When Sr3Au3Zn8 (Immm) is calculated with r²SCAN, the average Bader volume per Sr atom is 18.7 Å³, the average Bader volume per Au atom is 25.8 Å³ and the average Bader volume per Zn atom is 19.1 Å³. We ran r2SCAN+rVV10 shifted to the HSE06 gap on C15H14Cl2FNO3 (P-1) and found that its index of refraction at 589 nm for light polarized 39° from the c-axis is 1.64, its n (λ = 589 nm, E at 34° to a) is 1.71 and its refractive index at 589 nm in a direction 24° from the b axis is 1.92. We ran r2SCAN+U on KPuO3Cl (Cmcm) and found that its magnetic moment per atom is 0.33 μB per atom. When Ca12Au5N2 (C2/m) is calculated with r²SCAN, the ⟨q_Bader⟩(Ca) is 1.31 e, the ⟨q_Bader⟩(Au) is -2.31 e and the ⟨q_Bader⟩(N) is -2.12 e.